Simulation summary

With DFT-LDA, we obtain for Fe2Ga2S5 [P-3m1] (+2.4% uniaxial strain along [11-20]) (remark: not the ground state) a density of states within about 0.2 eV of the Fermi level of 0.917 states/eV per atom, a spin polarisation near the Fermi level of -66.03 % and a largest spin moment on one atom of 3.099 μB.
Calculations on tetragonal Mg-La-Y compound MgLa2Y [P4mm] (-1.6% isotropic strain within the (001) plane) with MACE-MPA-0 (machine-learned potential) (remark: without LO-TO splitting) yield a highest zone-center phonon of 191 cm-1.
With r2SCAN+SOC, we obtain for monoclinic Ag2AcLaSe4 (silver actinium lanthanum selenide) [P2/m] a formation energy of -1.4 eV/atom.
Calculations on InB3Sb4 [Cm] with hybrid DFT (HSE06) yield a volume of 22 Å³/atom.
With DFT-LDA, we obtain for trigonal PbCaSeO6 [P312] a calculated smallest direct gap of 1.715 eV.
Calculations on trigonal SrCd2F6 (strontium cadmium fluoride) [P-31m] with DFT-LDA (remark: without LO-TO splitting) yield a highest zone-center phonon of 428 cm-1.
Calculations on rhombohedral LiScSn2O6 (lithium scandium tin oxide) [R3] (uniaxially strained by +1.2% along [0001]) with DFT-LDA yield a calculated band gap of 2.7 eV.
With hybrid DFT (HSE06), we obtain for orthorhombic AlNbO4 (aluminum niobium oxide) [Cmmm] a calculated smallest direct gap of 2.924 eV and a hole mass (harmonic mean over directions) of 1.608 m_e.
With DFT-LDA, we obtain for CaPd5 [P6/mmm] (on the lattice of SrPd5) a calculated band gap of 0.0 eV.
With DFT (PBEsol), we obtain for tetragonal BaO2 (uniaxially strained by -2% along [100]) a lowest optical phonon at the zone centre (negative if imaginary) of 167.0 cm⁻¹.
With DFT (PBEsol), we obtain for orthorhombic CsCuS (cesium copper sulfide) [Cmcm] a lowest optical phonon at the zone centre (negative if imaginary) of 32.87 cm⁻¹, a mean electronic relative permittivity of 4.399 and a long-wavelength refractive index (mean over directions) of 2.097.
Calculations on rhombohedral ZnGeN2 [R-3m] with DFT (PBEsol) yield a bulk modulus of 217 GPa.
With HSE06+D3, we obtain for LaPtI [P-3m1] (+1.5% biaxial strain in the (0001) plane) a strain normal to the (0001) plane of -1.749 %.
Calculations on Pt4SiGe [Imma] with MACE-MPA-0 (machine-learned potential) yield a volume of 16 Å³/atom.
With DFT (r2SCAN), we obtain for MnGaSi [P4/nmm] a lattice constant a of 3.025 Å, a lattice constant c of 7.910 Å, a density of 7.006 g/cm³, a mean distance to the nearest neighbour of 2.443 Å and a mean distance from Mn to its 14 nearest neighbours of 2.671 Å.
With DFT (r2SCAN), we obtain for rhombohedral Sr-Al compound Sr5Al [R32] a formation energy of 0.1 eV/atom.